Computed values

Calculations on a Zn atom (bonded to 4 O; to 5 O without the defect; 2.35 Å from the defect) at an O vacancy holding one H (charge +1; as H on metal; the missing O was bonded to 2 Ga and 2 Zn; nearest metals Zn at 1.8 Å, Ga at 1.9 Å, Ga at 2.4 Å, Zn at 2.4 Å and Ga at 3.5 Å) in a-In–Ga–Zn–O with cation ratio In:Ga:Zn = 1:3:6 with r²SCAN (remark: such values missed their lab check; a learned potential made the glass) yield a zinc-67 quadrupolar coupling C_Q of -21.8 MHz and a quadrupolar asymmetry parameter η<sub>Q</sub> of 0.77.
With r²SCAN, we obtain for a Zn atom (bonded to 4 O at 1.92 to 2.00 Å) in amorphous In-Zn oxide (In:Zn = 1:3) (defect-free, quenched sample 5) (remark: such values missed their lab check; a learned potential made the glass) a zinc-67 quadrupolar coupling C_Q of -14.9 MHz and a quadrupolar asymmetry parameter η<sub>Q</sub> of 0.79.